Calculated properties

## orthorhombic VScB4 (Pmmm), neutral B vacancy (site 2 of 2), 24-atom cell, chemical potentials of the pure elements
LDA results
remark: doubtful: it includes the strain energy of another functional's geometry
formation enthalpy: 3.32 eV